Calculated properties

[r2SCAN] Mo₃Si [Pm3̄n, cubic], freestanding [111]-oriented nanowire, 0.42 nm in diameter,, 8 atoms/cell, cell formula Mo₆Si₂: broken-bond fraction of the ideal bulk-truncated structure (bulk bonds ≤ 3.28 Å) = 63 %, fraction of atoms with CN < CN_bulk in the ideal bulk-truncated structure = 100 %
[r2SCAN] Ta [Im-3m], free-standing 0.46 nm diameter [100] nanowire, 3 atoms per repeat: broken-bond fraction of the ideal bulk-truncated structure (bulk bonds ≤ 3.44 Å) = 62 %, fraction of atoms with CN < CN_bulk in the ideal bulk-truncated structure = 100 %
[r2SCAN] AlPt [P2₁3, cubic], freestanding [100]-oriented nanowire, 0.55 nm in diameter,, 8 atoms/cell, cell formula Al₄Pt₄: broken-bond fraction of the ideal bulk-truncated structure (bulk bonds ≤ 3.12 Å) = 48 %, fraction of atoms with CN < CN_bulk in the ideal bulk-truncated structure = 100 %
[r2SCAN] AlRu [Pm3̄m, cubic], freestanding [111]-oriented nanowire, 0.57 nm in diameter,, 10 atoms/cell, cell formula Al₅Ru₅: broken-bond fraction of the ideal bulk-truncated structure (bulk bonds ≤ 3.1 Å) = 46 %, fraction of atoms with CN < CN_bulk in the ideal bulk-truncated structure = 100 %